DFT results

We ran PET-OMAD-S (machine-learned potential) on tetragonal LaPd₂Al₂ [P4/nmm] (+1.5% biaxial strain in the (001) plane, other dimensions held) and found that its min. optical phonon freq. at Γ (imag. as negative) is 51.58 cm^-1. When trigonal CdZnSe₂ [P3m1] (-3.6% biaxial strain in the (0001) plane) is calculated with PBEsol, the min. optical phonon freq. at Γ (imag. as negative) is 38.06 cm^-1.